Computed values

Q: What does r²SCAN give for V3Cu4 in I4/mmm?
A: The mass per unit volume is 7.73 g/cm3, the decomposition energy (negative if stable) is 27 meV/atom, the cohesive energy is 4.20 eV per atom and the electronic DOS g(EF) is 0.51 per eV per atom.

Task: estimate the r²SCAN+rVV10 result for RaGe3 in P63/mmc.
Answer: modulus of rigidity (G) 20 GPa and Young's modulus E 51 GPa

Q: What does r²SCAN give for the (001) surface of Na3LiMg2Zn2F12 in I41/acd?
A: The surface energy per unit area is 0.59 J m⁻².

Task: estimate the r²SCAN result for Pb4La2O7 in C2/m.
Answer: modulus of rigidity (G) 13 GPa and Young's modulus E 33 GPa

Task: estimate the r²SCAN+rVV10 result for TlTmHfSe4 in P-1 (remark: 4f moments left out).
Answer: magnetic moment 0.00 μB per atom

Q: What does r²SCAN give for K2B4N5H in P21/c?
A: The volume per atom is 13.6 Å^3/atom.

Task: estimate the HSE result for BN in P-62c.
Answer: calculated bandgap energy 5.29 eV
When BN (h-BN, P63/mmc) is measured, the band gap is 5.97 eV (approximate).

Q: What does r²SCAN give for Ba2Ta7O8NS in P4/nmm?
A: The bulk modulus is 162 GPa.

Task: estimate the r²SCAN result for the (110) surface of Ca2Ti4O7 in I4/mmm.
Answer: surface energy per unit area 1.15 J m⁻²

Task: estimate the r²SCAN result for Mg22Ti6O27 in P-1.
Answer: bulk modulus 175 GPa

Q: What does r²SCANh give for AgBiCu23As7S32 in Cmm2?
A: The E_f is -0.27 eV per atom.

Task: estimate the r²SCAN+rVV10 result for LaC9 in Amm2.
Answer: bulk modulus 123 GPa

Q: What does r²SCAN give for gallium(III) arsenate in P2/c?
A: The mass per unit volume is 4.27 g/cm3, the decomposition energy (negative if stable) is -56 meV/atom and the cohesive energy is 4.49 eV per atom.
In experiments on GaAsO4 (hexagonal, P3121), the density is 4.2 g/cm³ (calculated from X-ray cell).

Task: estimate the r²SCAN result for MgZr3N4 in P63/mmc.
Answer: E_f -1.79 eV per atom

Q: What does r²SCAN give for Ti4Hg2SiC2 in P63/mmc?
A: The volume per atom is 14.6 Å^3/atom.

Q: What does r²SCAN give for KSrCaNF2 in R3m?
A: The volume per atom is 19.1 Å^3/atom.